Task: estimate the r2SCAN+rVV10 result for C10H18CdO9 in C2/c.
Answer: electron effective mass m* 2.60 m_e

Q: What does r2SCAN give for full-Heusler BiTlLi2?
A: The electron effective mass m* is 0.10 m_e.

Q: What does r2SCAN give for CrInMnS4 in Imma?
A: The electron effective mass m* is 1.00 m_e.

Task: estimate the r2SCAN+rVV10 result for BeCdTe2 in I-42d.
Answer: electron effective mass m* 0.38 m_e

Q: What does r2SCAN+U+rVV10 give for NiK6Cl8 in Fm-3m?
A: The electron effective mass m* is 7.70 m_e.

Task: estimate the r2SCAN result for SnY2Na2S6 in C2/m.
Answer: electron effective mass m* 0.73 m_e

Task: estimate the r2SCAN result for MoGdO4Br in P-1.
Answer: electron effective mass m* 1.80 m_e

Task: estimate the r2SCAN result for orthorhombic sodium azanide.
Answer: electron effective mass m* 0.47 m_e

Task: estimate the r2SCAN+rVV10 result for BaAl4Te7 in Pmn21.
Answer: electron effective mass m* 0.41 m_e

Task: estimate the r2SCAN result for Nd2O3 in Ia-3.
Answer: electron effective mass m* 0.57 m_e

Q: What does r2SCAN give for PtAuS2O8 in C2/m?
A: The electron effective mass m* is 3.30 m_e.

Task: estimate the r2SCAN+rVV10 result for C3H3N3S3 in P-1.
Answer: electron effective mass m* 2.10 m_e

Task: estimate the r2SCAN+rVV10 result for AuCsCl2 in R-3m.
Answer: electron effective mass m* 0.85 m_e

Task: estimate the r2SCAN+U+rVV10 result for Fe2Tl2Br7 in Cm.
Answer: electron effective mass m* 14.00 m_e

Q: What does r2SCAN+rVV10 give for AgRbB2Cl8 in R-3?
A: The electron effective mass m* is 1.20 m_e.

Q: What does r2SCAN+U give for WYSrBaO6 in P-1?
A: The electron effective mass m* is 1.00 m_e.